DFT results

We ran r2SCAN+rVV10 on Mg3MnTe4 (space group No. 115) and found that its cell volume per atom is 32.8 Å3/atom.
When CsAuI2Cl (space group No. 139) is calculated with r²SCAN, the theoretical density is 5.29 g/cc, the E_hull (compound itself excluded from the hull) is 4 meV atom⁻¹ and the cohesive energy is 2.56 eV per atom.
We ran r²SCAN on Mo2Mn2FeB2 (space group Pmmn) and found that its theoretical density is 7.78 g/cc, its cohesive energy is 5.25 eV per atom and its DOS(EF) is 0.49 per eV per atom.
We ran PBE on Dy2SeS2 (space group Pnma) and found that its cell volume per atom is 27.4 Å3/atom.
We ran constrained RPA (on PBEsol's bands without spin) on murdochite-type Mg6MnO8 and found that its constrained-RPA on-site interaction U for the frontier d manifold is 4.0 eV, its constrained-RPA Hund's rule coupling in the frontier d manifold is 0.43 eV, its U/W (cRPA, frontier d bands) is 10.08 and its ratio of the intersite electron-transfer energy cost to the hopping-induced orbital broadening is 13.57.
When RbKPb2S3 (space group P-1) is calculated with r2SCAN+rVV10, the shear modulus of elasticity is 12 GPa and the E-modulus is 29 GPa.
When NH4Se2Br3 (space group No. 2) is calculated with r2SCAN+D4, the cell volume per atom is 20.6 Å3/atom.
When Pb4HgS5 (space group No. 1) is calculated with r2SCAN+rVV10, the magnetization M is 0.00 μB/atom.
We ran r2SCAN+U on RbFe2Cl6 (space group No. 187) and found that its theoretical density is 2.65 g/cc and its E_hull (compound itself excluded from the hull) is 39 meV atom⁻¹.
We ran r²SCAN on ErMgF5 (space group No. 11) and found that its cell volume per atom is 14.5 Å3/atom.
When NbVOF5 (space group No. 107) is calculated with r2SCAN+U, the magnetization M is 0.00 μB/atom.
We ran r2SCAN+U on RbCr(CO3)(OH)2 (space group No. 63) and found that its maximum on-site magnetic moment is 2.45 μ_B, its spontaneous magnetization is 0.00 T and its energy advantage of parallel spin alignment over the best alternative arrangement is -6 meV per magnetic atom.
When Cs3As (space group I4/m) is calculated with r2SCAN+rVV10, the magnetization M is 0.00 μB/atom.
When ScPtGe (space group No. 216) is calculated with r²SCAN, the ΔHf is -1.04 eV per atom.
When Si2O3Br2 (space group No. 63) is calculated with r2SCAN+rVV10, the cell volume per atom is 24.1 Å3/atom.
When alpha-gadolinium metaborate is calculated with r²SCAN (remark: the magnetic order is undecided), the maximum on-site magnetic moment is 6.88 μ_B, the spontaneous magnetization is 0.83 T and the energy advantage of parallel spin alignment over the best alternative arrangement is 0.0 meV per magnetic atom.